According to r²SCAN, an O atom (bonded to 1 Ga and 3 Zn; 3.34 Å from the defect) (the higher in coupling of 2 such) at interstitial H (charge -1; as a hydroxyl; nearest metals Zn at 2.4 Å, Ga at 2.4 Å, Zn at 2.4 Å, Zn at 2.6 Å and Ga at 3.2 Å) in amorphous Ga-Zn oxide (Ga:Zn = 1:1) (remark: such values missed their lab check; a learned potential made the glass; metals trap two of the electrons; includes a lasting rearrangement of the glass; the sign means little, as η is near 1) has a ¹⁷O NMR quadrupolar coupling parameter C_Q of -2.04 MHz and an EFG asymmetry parameter η of 0.99. At the HSE06 (relaxed in HSE06) level, an O vacancy holding one H in amorphous Sn-Zn oxide (Sn:Zn = 1:1) (remark: a learned potential made the glass; not checked against measurements; only 4 of 12 sites gave a value) shows a standard deviation over sites of the lowest single-hop migration barrier for H moving between metal atoms, charge state +1 of 0.46 eV. At the HSE06 level, the point defect Si_i in Ge4SeS3 (P-1) (ordered compound, μi set to the pure elements) (remark: a lower state may be missing; not checked against measurements) shows a defect formation energy at mid-gap of 2.13 eV, a most stable charge state with the Fermi level at midgap of 2 e, an energy of formation for net charge +4 with the electron chemical potential at the VBM of 0.14 eV, an energy of formation for net charge +2 with the electron chemical potential at the VBM of 0.50 eV and an energy of formation for net charge -2 with the electron chemical potential at the VBM of 3.84 eV. At the PBEsol level, vacancy-compensated Sc-doped Pca2₁ Hf0.25Zr0.75O2, Sc on 12.5% of cation sites and vacancies on 3.12% of O sites (zero stress, single Zr21Hf7Sc4O62 SQS, homogeneous polarization switching via the tetragonal phase) (remark: not checked against measurements) shows a ΔE between final and initial polarization states, E_final − E_initial, with dopants kept on their original sites of 4.5 meV per formula unit and a spontaneous polarisation along c, taken as half the switched charge of 41.8 μC/cm2. According to PBEsol ΔSCF on r2SCAN+rVV10 geometries, a surface Ta atom (bonded to 2 H and 10 Ta; level with the adsorbate-free surface's top heavy atom; one of 2 alike) beside reacted GeH4 (split into GeH (on Ta) and 3 × H (on Ta)) on bare (110)-oriented tantalum surface (at a coverage of 0.81/nm²) (remark: its lab check passed, but had no case like this; other products may be lower) has an EB(Ta 4f7/2) (EF = 0, calibrated to one experimental line) of 22.02 eV and a binding energy offset of the tantalum 4f7/2 photoemission peak from the substrate's own peak of 0.45 eV. At the rev-vdW-DF2 with HSE06 band edges level, the point defect P_i in InAl3As4 (P-43m) (ordered compound, μi set to the pure elements) (remark: a lower state may be missing; not checked against measurements) shows a defect formation energy at mid-gap of 2.76 eV and a most stable charge state with the Fermi level at midgap of 1 e. At the rev-vdW-DF2 level, the reaction Ta(CH3O)4* → Ta(CH3O)3* + CH3O* on N-terminated ε-TaN(10-11) (remark: this method puts whole depositions too far uphill) shows a ΔE of reaction with adsorbates at infinite separation of -0.25 eV. At the rev-vdW-DF2 level, the band of the antisymmetric Ta-O stretch of OH bonded to Ta (mixed with the bend of OH bonded to Ta; one mode per cell) at the reacting site before the step Ta-O-H* + HfCl4 → Ta-O-HfCl3* + HCl (earlier: TaCl5 binds at O-H and loses Cl as HCl, then H2O replaces the grafted group's Cl with OH, releasing HCl (four times)) on (101) surface of α-cristobalite SiO2 with 4.9 Q³ silanols/nm² (cell covering 1.6 square nanometres) shows a mean internuclear distance r of the bonds taking part in the stretch of 1.994 Å. At the r2SCAN ΔSCF on r2SCAN+rVV10 geometries level, an N atom (bonded to 3 C and Al) of intact adsorbed AlH3(NMe3) on bare (111)-oriented copper surface (at a coverage of 1.14/nm²) (remark: not checked against measurements; at best metastable, as a reacted form is lower) shows an initial-state part of the N 1s shift (relative to N bonded to 3 C and Al in gaseous AlH3(NMe3), after adding the adsorbate-free surface's work function) of 1.44 eV. At the HSE06 level, Zn substituting for Al near the a-Al2O3/a-InGa3Zn2O8 interface (0.2 Å into the amorphous Al2O3 from interface 2, at a site bonded to 4 O, Fermi level at the VBM of amorphous InGa3Zn2O8, against hcp Zn and fcc Al) (remark: one site in one model; a hybrid's energy for a metal is a doubtful reference; not checked against measurements) shows a defect formation energy in charge state +1 of 4.05 eV, a defect formation energy in charge state 0 of 5.61 eV and a defect formation energy in charge state -1 of 7.00 eV. According to r2SCAN+rVV10, the Pt_2 cluster on W(110) with a 1/2 ML (2×1) O overlayer in threefold hollows (most stable cluster geometry obtained, surface reaction not included) (remark: this method missed its lab check; rests on an intact structure that is metastable against reacting with the surface) has a binding energy per atom relative to isolated adatoms (positive = bound) of 0.06 eV, an adatom detachment energy (one atom, final state an isolated adatom) of 0.12 eV, a ΔE per atom relative to bulk metal of 0.25 eV and a binding energy per atom relative to free atoms (positive = bound) of 5.86 eV. At the r2SCAN+rVV10 level, RuCp2 adsorbed on Si(111), with one OH on each top Si atom (coverage 0.87 per nm², intact) (remark: an idealized termination) shows a surface deformation energy of 0.23 eV, an E(adsorbate in adsorbed geometry) − E(relaxed free adsorbate) of 0.02 eV, an interaction energy between the deformed adsorbate and the deformed surface of -0.86 eV and a nonlocal dispersion component of E_ads of -0.42 eV. At the r2SCAN+rVV10 level, one NO molecule in porous organosilica glass (SiCOH) with Me/Si = 2/3 (simulation cell: Si27C18O45H54) (at the migration bottleneck of one glass model, centred 2.99 Å from the nearest atom before gas insertion, tightest contact 2.86 Å from guest N to host H) (remark: not checked against measurements; the glass is a bond-switching model; the search can miss sites where the gas takes an electron or reacts; a lower path may be missing; the top is approximate, as no saddle converged) shows an ETS − E_gas for permeation (TS: highest point of the easiest path through the glass, gas: free-gas reference state) of -0.12 eV, a migration energy Em (deepest site to the peak of the lowest-barrier path across the glass) of 0.14 eV and a ΔE_ZPE for the barrier to permeation of 0.01 eV. According to PBEsol on r2SCAN geometries, dissolved Ge in PtAl2 (Fm-3m) (Δμi ≤ 0 and vacancy E_f ≥ 0 as the only bounds on the rich limits, no limits from other compounds) (remark: the same calculation in r2SCAN missed its lab check) has an equilibrium Ea for Al-vacancy-assisted diffusion from the ground-state site, Pt-rich of 2.24 eV and an equilibrium activation energy Q for diffusion via Al vacancies in the Al-rich limit, measured from its lowest-energy site of 4.88 eV. According to r2SCAN+rVV10 on rescaled r2SCAN geometries, Ar trapped at a vacancy of Rh in RhAl (Pm-3m) (remark: not checked against measurements; the small cell strains the interstitial, raising its energy) has a log₁₀ cv for 50% Ar trapping at 100 °C (cv in vacancies per host atom) of -85.1, a log₁₀ cv for 50% Ar trapping at 400 °C (cv in vacancies per host atom) of -47.1 and a log₁₀ cv for 50% Ar trapping at 800 °C (cv in vacancies per host atom) of -29.4. According to r2SCAN+rVV10 on rescaled r2SCAN geometries, diffusion of interstitial carbon in CoTi (Pm-3m) (remark: not checked against measurements; run without spin, though r2SCAN and PBEsol would make the crystal ferromagnetic; the whole cell distorts at a saddle, so it may depend much on the cell's size; reaching this path from the most stable site may cost more) has a migration barrier for 3D diffusion without ZPE correction of 1.26 eV and a migration energy Em for three-dimensional diffusion including r2SCAN ZPE of 1.22 eV.